Computed values

compound & symmetry & case & observed & functional & remark & result \\
\hline
Ir$_7$Nb$_5$ & Pmm2, No. 25 & - & - & mTASK & doubtful: the average over energy may be far from the value at the Fermi level itself, and can even change the other way & density of states within about 0.4 eV of the Fermi level 0.730 states/eV per atom \\
Ge$_4$Ir & P3$_1$21, No. 152 & - & - & PBEsol & - & density of states within about 0.4 eV of the Fermi level 0.248 states/eV per atom \\
HfSe$_6$Te$_2$Zr$_3$ & P3m1, No. 156 & at 4.5 GPa & - & LDA (VWN) & - & density of states within about 0.4 eV of the Fermi level 0.257 states/eV per atom \\
phosphorus pentaiodide & P4/nmm, No. 129 & at 4 GPa & - & rev-vdW-DF2 & doubtful & density of states within about 0.4 eV of the Fermi level 0.637 states/eV per atom \\
indium antimonide & Pmna, No. 53 & -3% uniaxial deformation along [001] & - & LDA & - & density of states within about 0.4 eV of the Fermi level 0.511 states/eV per atom \\
NbPtS$_2$SeTe & P1, No. 1 & - & - & rev-vdW-DF2 & - & density of states within about 0.4 eV of the Fermi level 0.531 states/eV per atom; energy relative to the P1 order with 80% unlike pairs 19.76 meV/atom \\
Hf$_3$Te & I$\bar{4}$, No. 82 & - & - & HSE06 & - & density of states within about 0.4 eV of the Fermi level 0.481 states/eV per atom \\
Hf$_3$O$_2$Zr & C2/m, No. 12 & - & - & LDA & - & density of states within about 0.4 eV of the Fermi level 0.422 states/eV per atom \\
Ta11Cr & Cmmm & - & - & PBEsol & - & density of states within about 0.4 eV of the Fermi level 1.253 states/eV per atom \\
SiNi3Ge2 & P3m1 & - & - & optPBE-vdW & - & density of states within about 0.4 eV of the Fermi level 0.444 states/eV per atom \\
Zr2Pt2Se5Te3 & P3m1 & - & - & rev-vdW-DF2 & - & density of states within about 0.4 eV of the Fermi level 0.341 states/eV per atom \\
Au2SnSb & R-3m & - & - & PBEsol & doubtful: the k-mesh, or the interpolation on it, may be too coarse & density of states within about 0.4 eV of the Fermi level 0.410 states/eV per atom \\
IrSiZr & Pnma, No. 62 & - & - & rev-vdW-DF2 & - & density of states within about 0.4 eV of the Fermi level 0.529 states/eV per atom \\
uranium diantimonide & Pnma, No. 62 & - & USb2 (ZrSiS type, P4/nmm): ordered moment 1.9 μB (for U) & HSE12s & - & density of states within about 0.4 eV of the Fermi level 0.260 states/eV per atom; spin polarisation near the Fermi level 39.19 %; largest spin moment on one atom 2.024 μB \\
Fe$_8$MnNiPt$_2$ & Pmm2, No. 25 & - & - & PBEsol & doubtful & density of states within about 0.4 eV of the Fermi level 1.135 states/eV per atom; spin polarisation near the Fermi level -15.31 %; largest spin moment on one atom 2.648 μB \\
SSe$_7$W$_3$Zr & Cm, No. 8 & - & - & r²SCAN+rVV10 & - & density of states within about 0.4 eV of the Fermi level 0.362 states/eV per atom \\